Computed values

At the r2SCAN, with faces that a learned potential relaxed and DFT didn't level, Ni₃Pt₂Sn₄ in P3m1 shows a formation energy of a 5 nm particle, from slabs that a learned potential relaxed and DFT didn't of -0.142 eV per atom.
At the hybrid DFT (HSE06) level, Cd₂AuGaTe₂S₂ in Cm shows a calculated band gap of 0.32 eV.